Computed values

Compound	Space group	Case	Theory	ΔE_f [eV]
rhombohedral Li₆SbAs	R3̄m, No. 166	neutral missing Sb atom (V_Sb), 32-atom cell, from the pure elements	AM05	3.6